Crystal	Symmetry	System	Functional	Remark	Result	experimental value
ordered Sr0.25Ca0.75O	#221	point defect Ag_Sr, on 1 of 4 sublattice sites	HSE06 hybrid DFT	-	calculated widest band gap in the vicinity of the Fermi level 3.535 eV; calculated occupied-unoccupied gap 0.000 eV; total spin moment ms of the cell 1 μ_B; largest local magnetic moment (spin contribution) 0.310 μ_B	-
niobium oxide dibromide	#5	free-standing 2D crystal, 1 monolayer	rVV10	-	calculated minimum direct energy gap 1.002 eV	-
Rb4HfTe4	#121	(110)-oriented surface, t_film = 5.2 Å	r2SCAN meta-GGA	-	electron affinity 1.66 eV	-
PdAgZn2	#123	point defect Fe_Pd, on 1 of 8 sublattice sites	DFT (PBEsol)	-	cell length a 2.844 Å; lattice parameter c 7.117 Å; mean dopant–neighbour distance over the 12 closest atoms 2.656 Å; volume change per atom -0.379 %	-
NaSr2LaS4	P2/m	neutral Sr vacancy (site 1 of 2), 32-atom cell, from the pure elements	r2SCAN meta-GGA	-	E_f 7.62 eV	-
Cd3S2Te	#43	(010)-oriented surface, t_film = 19.2 Å	DFT-LDA	-	calculated minimum direct energy gap 0.925 eV	-
Cd4HgSe2Te3	#8	point defect As_Te (site 2 of 3), on 1 of 9 sublattice sites	HSE06 hybrid DFT	-	calculated widest band gap in the vicinity of the Fermi level 0.567 eV; calculated occupied-unoccupied gap 0.000 eV	-
α′-gallium(III) sulfide	#9	-	AM05	-	calculated widest band gap in the vicinity of the Fermi level 1.818 eV; calculated occupied-unoccupied gap 1.818 eV	band gap = 3.4 eV
silver antimony sulfide	#13	(001)-oriented surface, t_film = 10.8 Å	DFT (PBEsol)	-	ionisation energy 5.29 eV	-
open-framework silicon (Si24)	#63	point defect Na_Si (site 2 of 3), on 1 of 36 sublattice sites	r2SCAN+rVV10	-	total spin moment ms of the cell 1 μ_B; largest local magnetic moment (spin contribution) 0.233 μ_B	-
MgAg2InF7	#74	point defect Cd_In, on 1 of 4 sublattice sites	r2SCAN meta-GGA	-	substitution energy 2.53 eV	-
Zr3C	#166	-	GAM	doubtful: it includes the strain energy of another functional's geometry	ΔHf -0.13 eV atom⁻¹	-
HfZr2Cu	P4/mmm	V substituting for Hf, 1 in 8	PET-MAD-S 1.6 (machine-learned potential)	-	substitution energy 0.75 eV	-
SrLaZn2Si2	#164	(11-20)-oriented surface, t_film = 6.3 Å	TASK	-	density of states N(E) averaged over approximately EF ± 0.2 eV 0.293 states/eV per atom	-
BaSr2Zn	#12	point defect Mg_Zn, on 1 of 8 sublattice sites	PET-OMat-S (machine-learned potential)	-	substitution energy 0.43 eV	-
Ti4CuZn	-	(110)-oriented film, thickness t ≈ 10 Å	HSE06 hybrid DFT	-	calculated E_gap 0.00 eV	-